- the gas-phase reaction TeMeEt → TeMe + Et: PBE0-D3(BJ) Te-C bond length to the leaving ligand in the reactant 2.149 Å, sum of Wiberg-Mayer bond orders to the leaving ligand 0.97, relaxed bond stiffness (inverse compliance) of the bond being cleaved 208 N/m, Bader fragment charge of the leaving ligand before dissociation -0.19 e, De to unrelaxed fragments 273 kJ mol⁻¹
- gaseous MoOClBr⁻, doublet, anion of: bromochlorooxomolybdenum: r²SCAN-D4//ωB97X-D3(BJ) electronic energy of the S = 3/2 state relative to the S = 1/2 state 0.09 eV
- pristine W(110), F atom (bonded to 2 W of the surface) of reacted NF3 (split into N (on W) and 3 × F (on W)), adsorption density 0.88 nm⁻²: RPBE ΔSCF on r²SCAN+rVV10 geometries (remark: its lab check passed, but had no case like this; other products may be lower) F 1s BE (vs. EF, one-point calibration to experiment) 684.32 eV
- bare C54-TiSi2(001), reaction [C5H4N]* + HfCl4 → Cl* + [C5H4N]HfCl3* at a full inhibitor layer of pyridine (bound by pyridine → C5H4N* + H*; 3.8 per nm²), less one molecule per cell,, 1.57 nm² cell, gas at 10 Pa: transition-state theory on r²SCAN+rVV10 (remark: not checked against measurements; from a constrained structure, not a true saddle; the slab has a lower form; the top may be a constrained point on the way into the layer; with estimated vibrations) log10 of the pre-exponential factor for the reaction from the adsorbed state in s⁻¹ at 250 °C 13.1, log10 of the rate constant from the adsorbed state in s⁻¹ at 250 °C 3.2